DFT results

At the DFT-r2SCAN level, hexagonal Ta4ZrVN6 in P-6 (fixed Ta4NbVN6 cell) shows a phonon-limited in-plane resistivity ρab at 300 K of 24.43 μΩ-cm, a phonon-limited resistivity along the c axis at 300 K of 19.79 μΩ-cm, an electron-phonon coupling strength λ of 0.268 and an average distance an electron travels between collisions at 300 K of 13.23 nm. At the WC level, rhombohedral PdSnS2 in R-3m shows a heat of formation of -0.4 eV atom⁻¹. At the PET-OMAD-S (machine-learned potential) level, cubic CsRbV2N4 in F-43m shows a G_Hill of 38.16 GPa, a VRH-averaged elastic modulus E of 102.7 GPa, a highest Γ-point phonon frequency of the simulation cell of 1057 cm-1, a Hill-averaged Poisson ratio of 0.346, a polycrystalline P-wave velocity of 6.029 km/s and a S-wave velocity of the polycrystalline material of 2.929 km/s. According to r2SCAN+D3(BJ)-ATM, orthorhombic Ba2Mg2SeS3 in Pmm2 (+2% uniaxial deformation along [001]) has a mean atomic volume of 26 A^3/atom.